Within rev-vdW-DF2, HNEtMe adsorbed on bare cubic TaN(100), distorted (molecular adsorbate, areal density 0.65 nm⁻²) (remark: the same calculation in r2SCAN+rVV10 missed its lab check; the thin slab distorts; the surface is metastable, as it has a lower form) is found to have an Ead (negative values indicate attraction to the surface) of -1.43 eV.
Within PBE0-D3(BJ), the gas-phase reaction MoOCl4 → MoCl4 + O is found to have a R(Mo-O_LG) in the reactant, LG = leaving group of 1.633 Å, a Wiberg-Mayer bond order to the leaving group (total) of 2.02, a relaxed force constant of the bond that breaks of 952 N/m, a QTAIM charge of the leaving ligand in the reactant of -0.65 e and an unrelaxed electronic dissociation energy of 639 kJ mol⁻¹.
Within r2SCAN+rVV10, an isolated Ru adatom on Ta(110) with 25% Au in the top layer (remark: the added element's arrangement is assumed) is found to have a shortest distance to an Ta atom at the most stable adsorption site of 2.37 Å, a Δz from the clean surface's topmost atom, at the most stable binding site of 1.43 Å, a QTAIM (Bader) charge at the minimum-energy site of -0.79 e and an adatom local spin magnetic moment, magnitude, by Hirshfeld analysis at the energetically most favourable site of 0.25 μ_B.
Within r2SCAN on HSE06 geometries, gallium on the nitrogen site (GaN) in Ga1 N1 (charge +2, spin 1, about C3v symmetry, nucleus: N with 4 Ga at 1.89 to 2.00 Å, 3.15 Å from the atom with the most spin, mean of 3 alike) (remark: in a test radical the isotropic part was over 25% off the all-electron value) is found to have an a_iso(¹⁴N) of 1.42 MHz and a ¹⁴N dipolar HFCC A_dip (A∥ = A_iso + 2A_dip) of 0.31 MHz.
an isolated neutral Zn–La atom pair (lowest electronic state found, positive when La carries the partial positive charge) was studied in scalar-relativistic r2SCAN, where its net electric dipole at a pair distance of 0.7 Å equals 2.19 D, its net electric dipole at a pair distance of 0.8 Å equals 1.96 D, its net electric dipole at a pair distance of 0.9 Å equals 2.85 D, its net electric dipole at a pair distance of 1 Å equals 3.95 D, its net electric dipole at a pair distance of 1.1 Å equals 4.93 D and its net electric dipole at a pair distance of 1.2 Å equals 5.68 D.
the aqueous cleavage of the Si-Si bond of Si(SiH3)F2-SiH3 (a cluster model of silicon) by two HF (3 further explicit waters, etchant at 1 mol/L, its parts already together, associative path) was studied in ωB97M-V/SMD//B3LYP-D4 (remark: this method missed its lab check), where its electronic energy change on forming the reactant complex from the isolated reactants equals -30.8 kJ mol⁻¹, its ΔE_elec of TS1 (Si-F formation) vs. separated reactants equals -32.4 kJ mol⁻¹, its electronic energy change on forming the intermediate adduct from the isolated reactants equals -35.5 kJ mol⁻¹, its electronic energy of the second transition state relative to the separated reactants (Si-Si breaks and 3 H transfers) equals 36.5 kJ/mol and its product complex (PC) electronic energy relative to infinitely separated reactants equals -178.8 kJ mol⁻¹.
Within r2SCAN+rVV10//rev-vdW-DF2, RuCp2 adsorbed on Ru(10-11) (remark: the same calculation in rev-vdW-DF2 missed its lab check) is found to have an adsorption energy, with more negative values meaning stronger binding of -1.66 eV and a formation energy with Ru(s), CH4(g) and H2(g) as reference states of 11.70 eV.
Fluorine trapped by the osmium vacancy in cubic Al1 Os1 (space group Pm-3m, cubic) (F coordinated by 2 Al) was studied in PBEsol on rescaled r2SCAN geometries (remark: not checked against measurements), where its binding energy Eb between the vacancy and the F interstitial (zero-point vibrations omitted, positive if binding is favourable) equals 3.34 eV and its F–vacancy binding energy (relative to interstitial F, positive for attraction, with r2SCAN ZPE correction) equals 3.37 eV.